compound, symmetry, method, polycrystalline P-wave velocity [km/s], transverse sound velocity vt of the polycrystalline aggregate [km/s], Debye temperature derived from elastic moduli [K]
BaIn2O4, Fd-3m, MACE-MPA-0 (machine-learned potential), 4.732, 2.095, 274.0